First-principles data

When Gd2MnSbO7 (space group Imma, No. 74) is calculated with HSE06, the calculated minimum vertical gap between the valence and conduction bands is 1.69 eV and the calculated band gap with SOC is 1.69 eV.

When Gd2MgGeO6 (space group R-3) is calculated with HSE06, the calculated minimum vertical gap between the valence and conduction bands is 6.65 eV.

When cerium platinum antimonide (CePtSb) (space group F-43m, No. 216) is calculated with HSE06, the calculated minimum vertical gap between the valence and conduction bands is 1.03 eV.

When Ge7Si9 (space group P1) is calculated with r2SCAN, the calculated minimum vertical gap between the valence and conduction bands is 0.78 eV.

When C13H8Br2ClN3O2 (space group P-1, No. 2) is calculated with HSE06, the calculated minimum vertical gap between the valence and conduction bands is 2.98 eV and the calculated band gap with SOC is 2.92 eV.

When lithium copper palladium chloride (LiCuPdCl6) (space group P42nm, No. 102) is calculated with HSE06, the calculated minimum vertical gap between the valence and conduction bands is 1.54 eV.

When strontium iron tantalum oxide (Sr3FeTa2O9) (space group C2/m, No. 12) is calculated with HSE06, the calculated minimum vertical gap between the valence and conduction bands is 2.24 eV and the calculated band gap with SOC is 1.88 eV.

We ran HSE06 on EuCr(PO4)2 (space group C2/c, No. 15) and found that its calculated minimum vertical gap between the valence and conduction bands is 1.04 eV.

We ran HSE06 on zinc manganese oxide (Zn4MnO5) (space group Cm, No. 8) and found that its calculated minimum vertical gap between the valence and conduction bands is 1.91 eV.

We ran HSE06 on C17H15ClO2S (space group P-1) and found that its calculated minimum vertical gap between the valence and conduction bands is 4.30 eV and its calculated band gap with SOC is 4.17 eV.

When cesium aluminum sulfate (space group P-3m1, No. 164) is calculated with HSE06, the calculated minimum vertical gap between the valence and conduction bands is 7.57 eV and the calculated band gap with SOC is 7.57 eV.

We ran HSE06 on C12H22Si2 (space group P21/c, No. 14) and found that its calculated minimum vertical gap between the valence and conduction bands is 5.40 eV and its calculated band gap with SOC is 5.33 eV.

We ran HSE06 on lithium chromium protactinium oxide (Li4CrPaO6) (space group C2, No. 5) and found that its calculated minimum vertical gap between the valence and conduction bands is 4.71 eV and its calculated band gap with SOC is 4.60 eV.

In the lab, BaCrO4 (Pnma) shows a band gap of 2.6 eV. When barium chromate (space group P21/c, No. 14) is calculated with r2SCAN, the calculated minimum vertical gap between the valence and conduction bands is 3.25 eV.

When beta-selenium dioxide is calculated with HSE06, the calculated minimum vertical gap between the valence and conduction bands is 5.45 eV and the calculated band gap with SOC is 5.17 eV.

When rubidium ditungstate (space group Pbam, No. 55) is calculated with HSE06, the calculated minimum vertical gap between the valence and conduction bands is 4.21 eV, the calculated band gap with SOC is 3.33 eV and the calculated min. direct gap (incl. SOC) is 4.12 eV.

Measurements on Si (phase not stated) find a smallest direct gap of 3.4 eV (4.2 K, at Γ point) and a band gap of 1.12 eV (indirect, intrinsic). When silicon (space group Imma, No. 74) is calculated with HSE06, the calculated minimum vertical gap between the valence and conduction bands is 1.52 eV and the calculated band gap with SOC is 1.44 eV.

When calcium vanadium oxide (Ca3V5O12) (space group C2/c, No. 15) is calculated with HSE06, the calculated minimum vertical gap between the valence and conduction bands is 2.11 eV.

When NaFeNbS3 (space group P21/m) is calculated with HSE06, the calculated minimum vertical gap between the valence and conduction bands is 0.98 eV.

We ran r2SCAN on lanthanum titanium oxynitride (space group P21, No. 4) and found that its calculated minimum vertical gap between the valence and conduction bands is 1.58 eV.

We ran HSE06 on C6H16GaNO (space group P21, No. 4) and found that its calculated minimum vertical gap between the valence and conduction bands is 6.30 eV and its calculated band gap with SOC is 6.12 eV.

When Sr2VMoO6 (space group Cmme) is calculated with HSE06, the calculated minimum vertical gap between the valence and conduction bands is 0.91 eV.

We ran HSE06 on SrCoF6 (space group R-3) and found that its calculated minimum vertical gap between the valence and conduction bands is 3.86 eV.

We ran HSE06 on potassium sodium promethium bromide (K2NaPmBr6) (space group P21/c, No. 14) (remark: 4f levels left out) and found that its calculated minimum vertical gap between the valence and conduction bands is 5.60 eV.